Computed values

DFT-HSE06 run on Hf3Ta3Si4 (Amm2) finished: density of electronic states g(E) within roughly 0.2 eV on either side of the Fermi level = 0.236 states/eV per atom
vdW-DF-cx run on D03-ordered triiron aluminide finished: density of electronic states g(E) within roughly 0.2 eV on either side of the Fermi level = 0.911 states/eV per atom, average Fermi velocity = 2.355 10⁵ m/s, spin polarization near EF = -38.59 %, largest on-site spin moment = 2.316 μB; vs experiment: ordered moment = 1.46 μB (D03, for Fe, Fe1 site)
DFT-r2SCAN run on Y4SeTe5 (C2/m), -1.2% (010) biaxial strain finished: density of electronic states g(E) within roughly 0.2 eV on either side of the Fermi level = 0.081 states/eV per atom, elastic strain energy = 2.340 meV atom⁻¹, ⟨σ∥⟩ (tension positive) = -0.907 GPa
DFT-HSE06 run on diniobium carbide (Nb2C) (P-3m1), +3.6% shear, axes [1-100] and [11-20] finished: density of electronic states g(E) within roughly 0.2 eV on either side of the Fermi level = 0.221 states/eV per atom, average Fermi velocity = 3.717 10⁵ m/s, elastic strain energy = 7.422 meV atom⁻¹, shear stress = 5.062 GPa